Calculated properties

compound & space group & case & method & remark & result \\
\hline
magnesium oxide & Fm$\bar{3}$m, No. 225 & O PKA, PKA bonded to 6 Mg, 184-atom supercell, T = 0 K, recoil about 3° off [211] and 33° from the direction to a bonded neighbor, impact parameter 1.1 Å with the Mg atom 1.8 Å ahead, single trajectory at a PKA energy of 74 eV & r²SCAN molecular dynamics & the pseudopotentials are a few % off in the closest collision & primary knock-on atom (PKA) kinetic energy E$_k$ at a simulation time of 28.02 fs 5.61 eV; primary knock-on atom (PKA) kinetic energy E$_k$ at a simulation time of 41.25 fs 1.99 eV; primary knock-on atom (PKA) kinetic energy E$_k$ at a simulation time of 63.28 fs 0.41 eV; primary knock-on atom (PKA) kinetic energy E$_k$ at a simulation time of 94.7 fs 0.71 eV; primary knock-on atom (PKA) kinetic energy E$_k$ at a simulation time of 140.41 fs 0.26 eV; primary knock-on atom (PKA) kinetic energy E$_k$ at a simulation time of 208.88 fs 0.17 eV \\
two-atom system of uncharged Pd and Ta in free space & - & zero of energy at infinitely separated atoms, lowest electronic state obtained & scalar-relativistic CCSD(T) & not checked against measurements & V(r = 0.4 Å) 7576.1 eV; V(r = 0.45 Å) 5243.8 eV; V(r = 0.5 Å) 3687.4 eV; V(r = 0.6 Å) 1970.3 eV; V(r = 0.7 Å) 1121.1 eV; V(r = 0.8 Å) 650.4 eV \\
hcp ruthenium & - & migration of the boron interstitial, path: the lowest for long-range travel along one line & DFT-PBEsol & this method missed its lab check & pressure derivative of the migration barrier, dE_m/dP 1.9 Å3; slope of migration energy vs. tensile biaxial strain in the (001) plane -308 meV/%; strain derivative of the migration barrier for uniaxial stress along [100] (tensile strain positive) -113 meV/% \\
dried amorphous SiO$_2$ surface with strained, exposed Si and a free OH density of 1.4 nm⁻² & - & O atom (in C4H8O; bonded to C, and to Si of the surface) of reacted butanal (inserted into a surface Si-O bond), adsorption density 0.69 nm⁻² & PBEsol ΔSCF on r²SCAN+rVV10 geometries & not checked against measurements; one small patch, and a learned potential made the glass; the surface is metastable, as it has a lower form; other products may be lower & core-level O 1s binding-energy shift (relative to O bonded to C in gaseous butanal) -0.20 eV \\
In-Ga-Zn oxide (amorphous, 4:1:1 metal atomic ratio) & - & O atom (bonded to 2 In and 1 Ga; to 2 In, 1 Ga and 1 Zn without the defect; 2.61 Å from the defect) at an O vacancy holding one H (charge -1; as H on metal; the missing O was bonded to 2 In, 1 Ga and 1 Zn; nearest metals Zn at 1.8 Å, In at 1.8 Å, Zn at 2.5 Å, In at 2.7 Å and In at 3.5 Å) & LAK on r²SCAN geometries & such values missed their lab check; a learned potential made the glass; it may ionize in a larger cell; metals trap two of the electrons, and in HSE06 such forms are almost never as stable as charge +1 & C_Q(¹⁷O) 4.46 MHz \\
gas-phase ion-pair formation e⁻ + AlMe(SiH3) → AlMe⁺ + SiH3⁻ + e⁻ & - & - & PBE0-D3(BJ)//ωB97X-D3(BJ) & not checked against measurements & thermochemical threshold at 0 K 7.92 eV \\
low-density a-InGaZnO$_4$ model with ρ = 4.75 g·cm⁻³ & - & O atom (bonded to 2 In and 1 Ga at 1.83 to 2.25 Å), no defects, quench #5 & r²SCAN with semicore states & such values missed their lab check; a learned potential made the glass & C_Q(¹⁷O) -3.63 MHz \\
Al$_3$Ni$_5$ & Cmmm, No. 65 & nickel monovacancy, with b the longer of the a and b axes & r²SCAN + transition-state theory with r²SCAN vibrations & this method missed its lab check on diffusion in compounds & log10 of the defect diffusion coefficient along the b axis in cm²/s at 300 °C -14.3 \\
isolated neutral Br–Br diatomic system & - & zero of energy at infinitely separated atoms, lowest electronic state obtained & scalar-relativistic MP2 & not checked against measurements & V(r = 2 Å) -1.361 eV; V(r = 2.2 Å) -2.210 eV \\
hydroxylated monoclinic HfO2(-111), with 2.3 terminal OH and 2.3 bridging OH per nm² & - & reaction O-H* + AlEt3 → O-AlEt2* + C2H6 (first ligand exchange), 1.31 nm² cell & RPBE//r²SCAN+rVV10 & not checked against measurements & E$_{ads}$ before reaction (negative = bound) -0.23 eV; reaction energy at the most stable site found, from separated reactants to separated products -2.30 eV \\
short-circuited metal-insulator-metal stack (metal: Pt(111), insulator: wurtzite Al$_{0.67}$Sc$_{0.33}$N(0001)) & - & 8 cation planes thick, ordered alloy with zigzag chains of the rarer cation, at -1% biaxial strain, fcc Pt strained to fit the film, abrupt single-domain model & RPBE on r²SCAN+rVV10 geometries & not checked against measurements & through-thickness electric field in the film (positive along P, negative against it) 1.9 MV/cm \\
iridium & Fm$\bar{3}$m, No. 225 & iron replacing iridium at the intrinsic stacking fault on the (111) plane & DFT-r2SCAN & - & μ(Fe) at the nearest site to the fault plane 3.20 Bohr magnetons; magnetic moment of the iron atom at a site remote from the fault plane 3.16 Bohr magnetons \\
BN & F-43m & intrinsic stacking fault on (111), under 2% compressive biaxial strain in the plane & PBEsol on r²SCAN geometries & - & −eΔφ across the fault, going toward the cation face (φ = electrostatic potential) 0.053 eV \\
an isolated pair of neutral O and Ag atoms & - & lowest electronic state found, spin-unrestricted & scalar-relativistic r²SCAN & - & number of excess majority-spin electrons at a distance of 1.1 Å 1; number of excess majority-spin electrons at a distance of 1.2 Å 1; number of excess majority-spin electrons at a distance of 1.3 Å 1; number of excess majority-spin electrons at a distance of 1.4 Å 1; number of excess majority-spin electrons at a distance of 1.5 Å 1; number of excess majority-spin electrons at a distance of 1.6 Å 1 \\
the reaction AlCl4* → AlCl3* + Cl* on Al/Ir-terminated IrAl(110) & - & - & rev-vdW-DF2 & this method puts whole depositions too far uphill & reaction energy at infinite separation of the adsorbed species -0.56 eV \\
clean (0001) surface of the β polymorph of Si$_3$N$_4$ & - & band of the symmetric C-H stretch of CH3 bonded to C (3 modes per cell) at the reacting site after the step Hf(NEtMe)4 → Hf(NEtMe)3* + NEtMe*, 1.5 nm² per periodic cell & rev-vdW-DF2 & the product may have lower forms & mean bond distance of the stretching bonds 1.103 Å \\
Ba-substituted Pbca ZrO$_2$ (antipolar orthorhombic), Ba/(all cations) = 6.25%, compensating O vacancy site fraction = 3.12% & - & fully relaxed, single Zr$_{30}$Ba$_2$O$_{62}$ SQS & HSE06 on r²SCAN+rVV10 geometries & not checked against measurements & energy relative to the polar o-phase (Pca2_1) -17.3 meV per formula unit \\
MoP & P-6m2 & free-standing 1.11 nm thick (0001) film, 7 atomic layers, both faces Mo-terminated, 300 K, current along [1-100] & DFT-r2SCAN & not checked against measurements & conductance per unit width in the ballistic limit (Fermi energy shifted by -0.2 eV) 11.7 G₀/nm; conductance per unit width in the ballistic limit (Fermi energy shifted by -0.1 eV) 10.5 G₀/nm; conductance per unit width in the ballistic limit (Fermi energy shifted by +0.1 eV) 6.85 G₀/nm; conductance per unit width in the ballistic limit (Fermi energy shifted by +0.2 eV) 8.46 G₀/nm \\
gas-phase dissociative ionization e⁻ + GaMe2(iBu) → GaMe(iBu)⁺ + CH3 + 2 e⁻ & - & - & PBE0-D3(BJ)//ωB97X-D3(BJ) & not checked against measurements & thermochemical threshold at 0 K 8.74 eV \\
Ni & Fm-3m & solute Cd on the (111) surface, unreconstructed, with the B step (close-packed, with a triangular microfacet), on the vicinal (332) surface with terraces 11.3 Å wide, one Cd per 7.3 Å of step, with Cd in place of a step-edge Ni atom & r²SCAN+rVV10 on rescaled PBEsol geometries & - & local magnetic moment on Cd 0.0 Bohr magnetons \\
ruthenium aluminide & Pm$\bar{3}$m, No. 221 & substrate-free layer, 2.95 nm thick, parallel to the (110) plane, 14-layer slab at 300 K, current in the [1$\bar{1}$0] direction & DFT-r2SCAN & not checked against measurements; magnetic here, unlike the bulk, perhaps spuriously; functionals differ widely on its moments & ballistic electrical conductance per unit transverse length 35.2 G₀/nm; Sharvin conductance per unit cross section G$_{Sh}$/A 0.923 ×10¹⁵ S/m²; per-area ballistic conductance ratio (G/A)/(G/A)_bulk 0.678; CRTA conductivity divided by the bulk value at identical τ 0.569; majority-spin ballistic conductance fraction G$_{maj}$/(G$_{maj}$ + G$_{min}$) 46 % \\
elementary step SiH$_2$CH$_2$CHCH$_2$* → SiHCH$_2$CHCH$_2$* + H* on the Si-terminated (011) surface of IrSi (axes b < a < c) & - & - & harmonic transition-state theory on r²SCAN+rVV10//rev-vdW-DF2 & the same calculation in rev-vdW-DF2 missed its lab check on barriers & log10 k$_f$(200 °C) in s⁻¹ 10.0; log10 k$_f$(300 °C) in s⁻¹ 10.6; log10 k$_f$(400 °C) in s⁻¹ 11.0; log10(k$_{rev}$/s⁻¹) at 300 °C, per site at unit coverages 7.6 \\
diamond cubic silicon & Fd$\bar{3}$m, No. 227 & tungsten interstitial defect, charge +1, spin 1/2, about C3v symmetry, nucleus: Si with 4 Si at 2.34 to 2.47 Å and 1 W at 2.44 Å, 2.44 Å from the atom with the most spin, mean of 3 alike & r²SCAN on HSE06 geometries & sensitive to the k-mesh & net spin within the atom's Voronoi cell 0.024 electrons \\
amorphous In-Ga oxide (In:Ga = 1:5) & - & Ga atom (bonded to 4 O; 3.33 Å from the defect) (the lower in coupling of 2 such) at an O vacancy (charge +2; the missing O was bonded to 3 Ga; nearest metals Ga at 2.0 Å, Ga at 2.1 Å, Ga at 2.5 Å, In at 3.0 Å and Ga at 3.3 Å) & DFT-r2SCAN & such values missed their lab check; a learned potential made the glass; the sign means little, as η is near 1 & ⁷¹Ga quadrupolar coupling constant C_Q -18.1 MHz; quadrupolar asymmetry 0.96 \\
CaNi2Si2 & I4/mmm & r2SCAN structure & DFT-r2SCAN & - & ballistic-limit conductance per cross-sectional area, current crossing the (001) plane 0.643 ×10¹⁵ S/m²; ballistic-limit conductance per cross-sectional area, current crossing the (100) plane 0.832 ×10¹⁵ S/m²; ballistic-limit conductance per cross-sectional area, current crossing the (110) plane 0.797 ×10¹⁵ S/m²; ballistic-limit conductance per cross-sectional area, current crossing the (101) plane 0.829 ×10¹⁵ S/m²; ballistic-limit conductance per cross-sectional area, current crossing the (111) plane 0.809 ×10¹⁵ S/m² \\
MoO(NH)(OH)Cl* → MoO(OH)Cl* + NH* on the Mo/N-terminated β-Mo$_2$N(001) surface & - & - & optB88-vdW//rev-vdW-DF2 & this method puts whole depositions too far uphill & reaction energy at infinite separation of the adsorbed species 0.30 eV \\
cubic yttria & - & silver interstitial defect & DFT-r2SCAN & - & QTAIM charge of the Ag atom with the defect in the +3 charge state 0.88 e; QTAIM charge of the Ag atom with the defect in the +2 charge state 0.70 e; QTAIM charge of the Ag atom with the defect in the +1 charge state 0.45 e \\
CpH* on Mo(321) & - & - & rev-vdW-DF2 & this method missed its lab check on binding energies & harmonic-oscillator adsorption free energy at 10 Pa, 200 °C -1.31 eV; harmonic-oscillator adsorption free energy at 10 Pa, 300 °C -1.04 eV; harmonic-oscillator adsorption free energy at 10 Pa, 400 °C -0.77 eV \\
unsupported (010) nanosheet comprising 3 cationic layers of orthorhombic Pca21-Hf$_{0.5}$Zr$_{0.5}$O$_2$ & - & clean slab, c as the polar axis, Hf layers alternating with Zr layers & LDA on r²SCAN+rVV10 geometries & not checked against measurements & parent-crystal ΔE vs. bulk monoclinic (P21/c) 43.3 meV per cation \\
initially bare m-ZrO$_2$($\bar{1}$11) at an oxygen replacement density of 6.8 nm⁻², with 2 Br taking the place of each O & - & 1.33 nm² slab cell & r²SCAN+rVV10 & a rebuilt layer, which a real surface needn't reach & shift of the vacuum level from the unmodified surface, relative to the potential deep in the slab 1.41 eV \\
an isolated pair of neutral Si and P atoms & - & lowest electronic state found, relative to the separate atoms & scalar-relativistic CCSD(T) & not checked against measurements & V(r = 1.5 Å) 3.103 eV; V(r = 1.6 Å) 0.061 eV; V(r = 1.8 Å) -2.821 eV \\
OH-terminated amorphous Al$_2$O$_3$ (7.2 OH nm⁻²) & - & surface O atom (bonded to H and Al, and to Hf of the adsorbate; donating an H bond to Cl; 0.6 Å below the adsorbate-free surface's top heavy atom) beside intact adsorbed HfCp2Cl2, adsorption density 0.90 nm⁻² & r²SCAN on r²SCAN+rVV10 geometries & one small patch, and a learned potential made the glass; the surface is metastable, as it has a lower form & O Bader charge (ground state) -1.50 e; net Bader charge of the core-ionized oxygen atom, core-hole charge included -0.94 e \\